| crystal | case | theory | remark | initial-state Ga 1s binding-energy shift (relative to its element's mean in the defect-free film) [eV] | initial-state Ga 1s binding-energy shift (relative to the same atom without the defect) [eV] |
|---|---|---|---|---|---|
| amorphous gallium zinc oxide with an atomic Ga:Zn ratio of 1:1 | Ga atom (with a share of the trapped electrons; neighbours O at 1.87, 1.88 and 1.98 Å; nearest metal Ga at 2.54 Å; 2.83 Å from the defect) at interstitial H (charge -1; as a hydroxyl; nearest metals Ga at 2.4 Å, Ga at 2.6 Å, Zn at 2.7 Å, Ga at 2.8 Å and Ga at 2.8 Å) | r2SCAN | not checked against measurements; a learned potential made the glass; metals trap two of the electrons; without the cell's charged background, about 0.2 eV higher per unit of positive charge; with the core hole its sign may differ | -0.16 | -0.32 |
| amorphous In-Ga oxide (In:Ga = 1:5) | Ga atom (bonded to 4 O; to 5 O without the defect; 1.67 Å from the defect) at an O vacancy (charge +2; the missing O was bonded to 2 In and 2 Ga; nearest metals Ga at 1.7 Å, Ga at 2.2 Å, In at 2.5 Å, In at 2.9 Å and Ga at 3.1 Å) | r2SCAN | not checked against measurements; a learned potential made the glass; includes a lasting rearrangement of the glass; without the cell's charged background, about 0.2 eV higher per unit of positive charge; with the core hole its sign may differ | 0.42 | 0.25 |
| amorphous gallium zinc oxide with an atomic Ga:Zn ratio of 5:1 | Ga atom (bonded to 4 O; 2.47 Å from the defect) at interstitial H (charge -1; as a hydroxyl; nearest metals Ga at 2.4 Å, Ga at 2.5 Å, Ga at 2.6 Å, Ga at 2.6 Å and Ga at 2.9 Å) | r2SCAN | not checked against measurements; a learned potential made the glass; metals trap two of the electrons; includes a lasting rearrangement of the glass; without the cell's charged background, about 0.2 eV higher per unit of positive charge; with the core hole its sign may differ | -0.09 | 0.33 |
| non-crystalline In–Ga–Zn oxide with [In]:[Ga]:[Zn] = 1:3:2 | Ga atom (bonded to 4 O; 2.96 Å from the defect) at an O vacancy holding two H (charge 0; as two H on metals; the missing O was bonded to 2 Ga and 2 Zn; nearest metals Zn at 1.9 Å, Ga at 2.0 Å, Ga at 2.1 Å, Zn at 2.4 Å and Zn at 3.4 Å) | r2SCAN | not checked against measurements; a learned potential made the glass; with the core hole its sign may differ | 0.08 | -0.13 |
| amorphous indium gallium oxide with an atomic In:Ga ratio of 3:1 | Ga atom (bonded to 5 O; to 4 O without the defect; 3.78 Å from the defect) at an O vacancy (charge 0; the missing O was bonded to 3 In and 1 Ga; nearest metals In at 1.5 Å, In at 2.4 Å, Ga at 2.5 Å, In at 2.6 Å and In at 2.8 Å) | r2SCAN | not checked against measurements; a learned potential made the glass; it may ionize in a larger cell; includes a lasting rearrangement of the glass; with the core hole its sign may differ | -0.28 | 0.13 |
| amorphous indium gallium oxide with an atomic In:Ga ratio of 1:2 | Ga atom (neighbours O at 1.83, 1.85, 1.89 and 1.91 Å; nearest metal Ga at 3.04 Å; 3.76 Å from the defect) at an O vacancy (charge +2; the missing O was bonded to 1 In and 2 Ga; nearest metals In at 2.1 Å, Ga at 2.2 Å, Ga at 2.4 Å, Ga at 3.0 Å and Ga at 3.7 Å) | r2SCAN | not checked against measurements; a learned potential made the glass; includes a lasting rearrangement of the glass; without the cell's charged background, about 0.2 eV higher per unit of positive charge; with the core hole its sign may differ | 0.50 | 0.77 |
| amorphous In-Ga-Zn oxide (In:Ga:Zn = 1:4:1) | Ga atom (bonded to 4 O; 2.43 Å from the defect) at an O vacancy holding two H (charge +2; as one H on metal and a hydroxyl; the missing O was bonded to 1 In, 1 Ga and 1 Zn; nearest metals Ga at 2.0 Å, In at 2.2 Å, Zn at 2.2 Å, Ga at 3.2 Å and Ga at 3.8 Å) | r2SCAN | not checked against measurements; a learned potential made the glass; without the cell's charged background, about 0.2 eV higher per unit of positive charge; with the core hole its sign may differ | 0.41 | 0.41 |
| amorphous gallium zinc oxide with an atomic Ga:Zn ratio of 1:2 | Ga atom (bonded to 5 O; 3.47 Å from the defect) at an O vacancy (charge +2; the missing O was bonded to 4 Zn; nearest metals Zn at 2.4 Å, Zn at 2.5 Å, Zn at 2.7 Å, Zn at 2.8 Å and Zn at 3.2 Å) | r2SCAN | not checked against measurements; a learned potential made the glass; without the cell's charged background, about 0.2 eV higher per unit of positive charge; with the core hole its sign may differ | 0.33 | 0.15 |